{"compound": "InGaZnO₄ in the amorphous phase", "system": "In atom (neighbours O at 2.11, 2.15, 2.21 and 2.37 Å; H at 1.73 Å; nearest metal Zn at 3.06 Å; 1.73 Å from the defect) at interstitial H (charge -1; as H on metal; nearest metals In at 1.7 Å, Ga at 2.4 Å, In at 2.6 Å, In at 3.1 Å and In at 3.2 Å)", "method": "LAK on r2SCAN geometries", "remark": "such values missed their lab check, which had only other elements; a learned potential made the glass; usually not the lowest form at this charge", "indium-115 quadrupolar coupling C_Q [MHz]": -337, "EFG tensor asymmetry": 0.59}